Computed values

| formula | functional | remark | result |
|---|---|---|---|
| single Sb atom adsorbed at an A-type, square-microfaceted step of Ag(111) | RPBE | the same calculation in r2SCAN+rVV10 missed its lab check on barriers | hopping barrier on the upper terrace 0.064 eV; hopping barrier along the step's foot 0.369 eV; barrier for descending the step by a hop, from its upper edge 0.602 eV; Ehrlich-Schwoebel barrier by a hop (descent saddle less terrace saddle) 0.421 eV; barrier for descending the step by exchange, from its upper edge 0.050 eV; Ehrlich-Schwoebel barrier by exchange (descent saddle less terrace saddle) -0.131 eV |
| a single Mo adatom at a B step (with a triangular microfacet) of Zr(0001) | PBEsol | the same calculation in r2SCAN+rVV10 missed its lab check on barriers; the adatom is metastable, as it's lower once it enters or rearranges the surface; it may sink or react before it hops | hopping barrier on the upper terrace 0.182 eV; hopping barrier along the step's foot 0.255 eV |
| single Cu atom adsorbed at an A-type, square-microfaceted step of Pd(111) | r²SCAN+rVV10 | this method missed its lab check on barriers; the slab's magnetism may be an artefact | hopping barrier on the upper terrace 0.128 eV; hopping barrier along the step's foot 0.463 eV; barrier for descending the step by a hop, from its upper edge 0.549 eV; Ehrlich-Schwoebel barrier by a hop (descent saddle less terrace saddle) 0.466 eV; barrier for descending the step by exchange, from its upper edge 0.436 eV; Ehrlich-Schwoebel barrier by exchange (descent saddle less terrace saddle) 0.352 eV |
| single Rh atom adsorbed at an A-type, square-microfaceted step of Os(0001) | PBEsol | the same calculation in r2SCAN+rVV10 missed its lab check on barriers | hopping barrier on the upper terrace 0.603 eV; hopping barrier along the step's foot 1.178 eV; barrier for descending the step by a hop, from its upper edge 0.782 eV; Ehrlich-Schwoebel barrier by a hop (descent saddle less terrace saddle) -0.042 eV; barrier for descending the step by exchange, from its upper edge 1.313 eV; Ehrlich-Schwoebel barrier by exchange (descent saddle less terrace saddle) 0.489 eV |
| single Ta atom adsorbed at an A-type, square-microfaceted step of Al(111) | r²SCAN+rVV10 | this method missed its lab check on barriers; the adatom is metastable, as it's lower once it enters or rearranges the surface; it may sink or react before it hops | hopping barrier on the upper terrace 0.110 eV; hopping barrier along the step's foot 0.522 eV; barrier for descending the step by a hop, from its upper edge 1.453 eV; Ehrlich-Schwoebel barrier by a hop (descent saddle less terrace saddle) 1.186 eV; barrier for descending the step by exchange, from its upper edge 0.022 eV; Ehrlich-Schwoebel barrier by exchange (descent saddle less terrace saddle) -0.246 eV |
| single Mg atom adsorbed at an A-type, square-microfaceted step of Hf(0001) | PBEsol | the same calculation in r2SCAN+rVV10 missed its lab check on barriers | hopping barrier on the upper terrace 0.080 eV; hopping barrier along the step's foot 0.244 eV; barrier for descending the step by a hop, from its upper edge 0.623 eV; Ehrlich-Schwoebel barrier by a hop (descent saddle less terrace saddle) 0.712 eV; barrier for descending the step by exchange, from its upper edge 1.072 eV; Ehrlich-Schwoebel barrier by exchange (descent saddle less terrace saddle) 1.160 eV |
| adsorbed Pd monomer at a type-B step (triangular microfacet) on Au(111) | PBEsol | the same calculation in r2SCAN+rVV10 missed its lab check on barriers | hopping barrier on the upper terrace 0.105 eV; hopping barrier along the step's foot 0.476 eV; barrier for descending the step by a hop, from its upper edge 0.655 eV; Ehrlich-Schwoebel barrier by a hop (descent saddle less terrace saddle) 0.421 eV; barrier for descending the step by exchange, from its upper edge 0.320 eV; Ehrlich-Schwoebel barrier by exchange (descent saddle less terrace saddle) 0.085 eV |
| single Ni adatom at a close-packed step of fcc Co(100) | RPBE | the same calculation in r2SCAN+rVV10 missed its lab check on barriers | hopping barrier on the upper terrace 0.562 eV; hopping barrier along the step's foot 0.301 eV; barrier for descending the step by a hop, from its upper edge 0.865 eV; Ehrlich-Schwoebel barrier by a hop (descent saddle less terrace saddle) 0.300 eV; barrier for descending the step by exchange, from its upper edge 0.758 eV; Ehrlich-Schwoebel barrier by exchange (descent saddle less terrace saddle) 0.194 eV |
| a single Pd adatom at a B step (with a triangular microfacet) of Pt(111) | r²SCAN+rVV10 | this method missed its lab check on barriers; the slab's magnetism may be an artefact | hopping barrier on the upper terrace 0.213 eV; hopping barrier along the step's foot 0.486 eV; barrier for descending the step by a hop, from its upper edge 0.657 eV; Ehrlich-Schwoebel barrier by a hop (descent saddle less terrace saddle) 0.367 eV; barrier for descending the step by exchange, from its upper edge 0.822 eV; Ehrlich-Schwoebel barrier by exchange (descent saddle less terrace saddle) 0.531 eV |
| adsorbed Ag monomer at a type-B step (triangular microfacet) on Rh(111) | r²SCAN+rVV10 | this method missed its lab check on barriers; the slab's magnetism may be an artefact | hopping barrier on the upper terrace 0.087 eV; hopping barrier along the step's foot 0.420 eV; barrier for descending the step by a hop, from its upper edge 0.512 eV; Ehrlich-Schwoebel barrier by a hop (descent saddle less terrace saddle) 0.474 eV; barrier for descending the step by exchange, from its upper edge 0.801 eV; Ehrlich-Schwoebel barrier by exchange (descent saddle less terrace saddle) 0.762 eV |